Calculated properties

We ran SevenNet-0+D3(BJ) (machine-learned potential) on MgGeO3 in P21/m (+3.6% biaxial strain in the (001) plane) and found that its energy difference ΔE with respect to the unstrained lattice is 21.40 meV per atom and its direction-averaged in-plane stress σip (positive for tension) is 7.758 GPa. When Cd4SnSe5 in I-4, no. 82 (+1% equibiaxial strain in (001)) is calculated with DFT-PBEsol, the energy difference ΔE with respect to the unstrained lattice is 0.568 meV per atom and the direction-averaged in-plane stress σip (positive for tension) is 0.302 GPa. We ran DFT (r2SCAN) on zinc metagermanate (ZnGeO3) in Amm2, no. 38 ([010] axis strained uniaxially by +1%) and found that its energy difference ΔE with respect to the unstrained lattice is 0.904 meV per atom and its uniaxial stress σ (positive in tension) is 2.048 GPa. We ran DFT-PBEsol on cadmium diphosphide (CdP2) in Pna21, no. 33 ([010] axis strained uniaxially by -1.5%) and found that its energy difference ΔE with respect to the unstrained lattice is 0.958 meV per atom and its uniaxial stress σ (positive in tension) is -0.885 GPa. We ran DFT-PBEsol on PbSnBa2O6 in C2/m, no. 12 ([100] axis strained uniaxially by -1%) and found that its energy difference ΔE with respect to the unstrained lattice is 0.828 meV per atom and its uniaxial stress σ (positive in tension) is -1.794 GPa. When ordered Si0.5Sn0.5 in P-6m2, no. 187 (+1.6% biaxial strain parallel to (0001), zero out-of-plane strain) is calculated with DFT (LDA), the energy difference ΔE with respect to the unstrained lattice is 6.185 meV per atom and the direction-averaged in-plane stress σip (positive for tension) is 2.385 GPa. We ran PET-MAD-S 1.6 (machine-learned potential) on wurtzite gallium monophosphide in P63mc, no. 186 (uniaxially strained by +1.6% along [11-20], zero transverse strain) and found that its energy difference ΔE with respect to the unstrained lattice is 2.445 meV per atom and its uniaxial stress σ (positive in tension) is 2.367 GPa. We ran PET-MAD-S 1.6 (machine-learned potential) on zinc telluride (ZnTe) (-1.5% equibiaxial strain in (001)) and found that its energy difference ΔE with respect to the unstrained lattice is 2.729 meV per atom and its direction-averaged in-plane stress σip (positive for tension) is -1.009 GPa. We ran DFT-PBEsol on ordered Mg0.5Cd0.5SiAs2 in I-4, no. 82 (uniaxially strained by +2.4% along [110], zero transverse strain) and found that its energy difference ΔE with respect to the unstrained lattice is 4.486 meV per atom and its uniaxial stress σ (positive in tension) is 2.505 GPa. We ran PET-OMat-S (machine-learned potential) on CaMgZn2Al in I-4m2 (-0.75% biaxial strain in the (001) plane) and found that its energy difference ΔE with respect to the unstrained lattice is 0.441 meV per atom and its direction-averaged in-plane stress σip (positive for tension) is -0.459 GPa. We ran rigid-ion Morse (force field) on ZnMg2O3 in Immm, no. 71 (uniaxially strained by +1.6% along [001], zero transverse strain) and found that its energy difference ΔE with respect to the unstrained lattice is 2.290 meV per atom and its uniaxial stress σ (positive in tension) is 4.804 GPa. We ran PET-OMat-S (machine-learned potential) on AgMgRbTe2 in I-4m2, no. 119 ([001] axis strained uniaxially by -0.5%) and found that its energy difference ΔE with respect to the unstrained lattice is 0.060 meV per atom and its uniaxial stress σ (positive in tension) is -0.119 GPa. When post-perovskite calcium metastannate ([100] axis strained uniaxially by -1%) is calculated with rigid-ion Morse (force field), the energy difference ΔE with respect to the unstrained lattice is 1.196 meV per atom and the uniaxial stress σ (positive in tension) is -3.159 GPa. When PbSnS2 in R-3m (+1.5% biaxial strain in the (0001) plane, other dimensions held) is calculated with CHGNet 0.3.0 (machine-learned potential), the energy difference ΔE with respect to the unstrained lattice is 3.533 meV per atom and the direction-averaged in-plane stress σip (positive for tension) is 1.406 GPa. We ran DFT-PBEsol on aluminium nitride (AlN) ([0001], [1-100] shear strain component = +2.25%) and found that its energy difference ΔE with respect to the unstrained lattice is 1.842 meV per atom and its stress in shear is 2.509 GPa. We ran BEEF-vdW on Cu8Ag in I4/mmm, no. 139 (+2.4% biaxial strain parallel to (001), zero out-of-plane strain) and found that its energy difference ΔE with respect to the unstrained lattice is 9.809 meV per atom and its direction-averaged in-plane stress σip (positive for tension) is 5.002 GPa.